Computed values

Compound & Space group & Theory & Bulk modulus [GPa] \\
\hline
MoHfN & P4/nmm & r²SCAN & 268 \\
LaBaTe$_4$ & C2/m & r²SCAN+rVV10 & 37 \\
Co$_6$Fe & R-3 & r²SCAN & 209 \\
RbCO$_2$N$_6$ & P-1 & r²SCAN & 17 \\